compound, symmetry, method, remark, result
Dy₂MgPd₂, "P4/mbm, no. 127", "phonons alone in r2SCAN, at 300 K", -, "electron λ_mfp (300 K, r2SCAN) 4.8 nm"
BaLa₂CoS₅, "I4/mcm, no. 140", DFT (r2SCAN), -, mass per unit volume 4.86 g/cm3; decomposition energy ΔEd (compound minus competing phases) -15 meV per atom; cohesion energy 5.35 eV/atom
Pt₂IrTeSe₅, "Cm, no. 8", DFT (r2SCAN), -, mean atomic volume 21.7 Å³ per atom
SnBrF, Pnma, DFT (r2SCAN), -, ε_inf 4.05; lowest optical phonon frequency at Γ -28 cm⁻¹; highest Γ-point phonon frequency including LO–TO splitting 376 cm⁻¹
Mg₂AsI₃Br₄, "P3̄, no. 147", hybrid DFT (HSE06), -, heat of formation -1.08 eV/atom
Rb2Er(SeO3)F3, R3m, hybrid DFT (HSE06), 4f levels left out, calculated minimum direct energy gap 6.46 eV
Mo₄P₃Te₂, "R3̄m, no. 166", "the Boltzmann equation for a metal (on r2SCAN's electron-phonon coupling, with PBEsol's spin-orbit correction)", -, "electron mean free path λ at 300 K (r2SCAN, with any SOC correction) 6.0 nm; ρph(300 K) from r2SCAN with any SOC correction 39.28 μΩ-cm; ρ(300 K) for 8 nm × 8 nm wire (r2SCAN, SOC-corrected where applicable) 37.5 μΩ-cm; Drude momentum relaxation time of electrons at 300 K in r2SCAN, with any spin-orbit coupling correction included 13.8 fs; electrical resistivity anisotropy ratio (max/min) 20.75; electrical resistivity due to phonon scattering at 300 K along the least resistive direction 26.81 μΩ-cm"
TiNb₂ (101̄1) surface, "P3̄m1, no. 164", r2SCAN+rVV10, -, specific surface energy 2.56 J/m2
KBa₁₁Ru₄H₂₄O₃F, "P4/m, no. 83", DFT (r2SCAN), -, mean atomic volume 14.6 Å³ per atom
LiPtGa (101̄0) surface, "P3̄m1, no. 164", DFT-PBEsol, -, WF 2.84 eV
Co₂(TeO₃)F₂, "Pnma, no. 62", hybrid DFT (HSE06), -, "Λ at κ_cum/κL = 0.5 (HSE06 phonon BTE, 300 K) 21.3 nm; τ_4ph⁻¹/τ_tot⁻¹ for heat-carrying phonons at T = 300 K (HSE06, Boltzmann equation) 5.7 %"
Mg₃H₄O, "R3̄m, no. 166", r2SCAN+rVV10, -, shear modulus 30 GPa; Young's modulus 70 GPa